interfacial diffusion of Au at the Ir(111)/α-quartz SiO2(0001) coincidence interface with O termination, 13:4 heterointerface supercell, azimuthal angle 13.9°, misfit strain of -0.4% and -0.4% accommodated in SiO2
functional: r2SCAN
remark: this method missed its lab check; an idealized interface
energy barrier for migration along [-101] of the pair formed by Au on an Ir site and an Ir vacancy: 3.16 eV
energy barrier for migration along [1-21] of the pair formed by Au on an Ir site and an Ir vacancy: 3.16 eV

free-standing TiO2 in the rutile structure (P42/mnm, (110) slab, thickness = 6 cation layers), 2 × 1 lateral supercell, no passivation, Be_Ti ×1 and V_O ×1 per 38 Å² cell, dopants in the mid-slab layers
functional: r2SCAN+rVV10
remark: not checked against measurements
average bond-vector distortion on doping, cation layer 1 from the surface, two-face average: 0.01 angstrom
average bond-vector distortion on doping, cation layer 2 from the surface, two-face average: 0.03 angstrom
average bond-vector distortion on doping, cation layer 3 from the surface, two-face average: 0.35 angstrom

180° domain wall of (010) orientation in Hf0.806Ti0.194O2 in its polar orthorhombic Pca2_1 structure, tetragonal mode unchanged in sign across the wall, no offset between polar layers, one random occupation of a 216-site cell
functional: r2SCAN on r2SCAN+rVV10 geometries
remark: not checked against measurements
σ_DW: 205 mJ/m²
average barrier for the planar wall to advance one step, O not leaving its cation tetrahedron: 47 mJ/m²

reaction PtCl2(CO)2* → PtCl2(CO)* + CO* on Si-terminated PtSi(011) (axes b < a < c) precovered with 17.7 Pt per nm², surface cell area 1.58 nm²
functional: optB88-vdW//rev-vdW-DF2
remark: the same calculation in rev-vdW-DF2 missed its lab check on clean surfaces' barriers; the surface itself rearranges; the clean surface's value is doubtful
transition-state energy relative to that on the clean surface, both referenced to the gas phase: -1.05 eV

Si(100)-(2×1) with every dimer capped by one OH and one H, the OH groups aligned on one side of the row, N atom (in a molecule with no bond to the surface; bonded to H and 2 C) of intact adsorbed imidazole, surface coverage 0.85 nm⁻²
functional: PBEsol ΔSCF on r2SCAN+rVV10 geometries
remark: the surface is metastable, as it has a lower form
BE(N 1s) relative to E_vac of the surface prior to adsorption (single-line experimental calibration): 406.18 eV

HfF4(100), ligand transfer F* + AlCl(CH3)2 → CH3* + AlFCl(CH3), which hands CH3 to a top Hf atom (originally bonded to 6 F; already with 2 CH3 in place of as many F), 1.52 nm² surface cell
functional: rev-vdW-DF2//r2SCAN+rVV10
remark: not checked against measurements; other bonds change too; the product has a lower form
E_rxn, isolated reactants to isolated products: 1.64 eV
energy change on desorption of the gaseous product: 1.95 eV

Zr3Al (space group Pm-3m), antisite disorder, long-range order parameter 0.74, where 1 is ordered and 0 random
functional: PBEsol
density ρ: 6.10 g/cc
ΔV/V_0 vs. the defect-free crystal with equal site count (uncertainty ≥ 0.5 percentage points): 0.9 %

interstitial oxygen near the interface between amorphous HfO2 and the underlying amorphous SiO2, within amorphous HfO2, 6.0 Å off interface 1, attached to 2 O in charge state q = +2, to 3 Hf in charge state q = -2
functional: HSE06
remark: one site in one model; the defect moves or rebonds away from this site; its depth differs with its charge
total spin magnetisation in charge state -2: 0.00 μ_B
shortest bond distance from the O atom, to a neighbouring Hf, charge state -2: 2.022 angstrom
atomic charge of O in the intrinsic atomic orbital basis, charge state -2: -0.73 e

TiSi2 (space group Cmcm), interstitial P, another low site, P takes a site of Si and pushes that atom out, P next to 3 Si and 4 Ti, host Si displaced off the lattice sites, 0.38 Å from the nearest ideal Si site
functional: RPBE on rescaled r2SCAN geometries
remark: not checked against measurements; the lowest interstitial has a host atom off its site, which may take a high barrier to reach
site energy relative to the r2SCAN minimum, P surrounded by 2 Si and 6 Ti with displaced host Si, ZPE-uncorrected: 0.04 eV

Ru (space group P6_3/mmc, No. 194), (0001) cleavage through a layer of substitutional Au on Ru sites, Au areal density 3.95 nm⁻², i.e. 1 per 4 in-plane primitive cells, uncharged cell, interlayer spacing 2.13 Å at the cut
functional: r2SCAN
remark: this method missed its lab check
change in relaxed work of separation per Au atom (bulk-to-surface segregation energy, negative if embrittling): -1.73 eV
change in relaxed work of separation ΔW_sep/W_sep,0 relative to the pure crystal: -19.1 %

polar Pca2₁ HfO2 with cation-site fractions of 6.25% Y and 6.25% Nb, in-plane lattice fixed to the polar phase's (001) plane at -2% biaxial strain, most stable orientation of this phase, one Hf28Y2Nb2O64 special quasirandom structure
functional: r2SCAN+rVV10
average Bader charge of Y: 2.25 e
average Bader charge of Hf: 2.73 e
average Bader charge of Nb: 2.88 e
average Bader charge of O: -1.35 e

dissociation of adsorbed SiCl4 into SiCl3* and Cl* on Si-terminated TaSi2(10-12) bearing 3.9 N(CH3)2 per nm², surface cell area 1.53 nm²
functional: rev-vdW-DF2
remark: the barrier may be too low, as DFT didn't follow the whole path
length of the breaking Si-Cl bond in the transition state: 2.58 angstrom
imaginary frequency of the transition state (magnitude, rigid slab): 167 cm⁻¹
q_Bader(ads) at the TS: -0.71 e
E_ZPE(TS) − E_ZPE(IS): -0.05 eV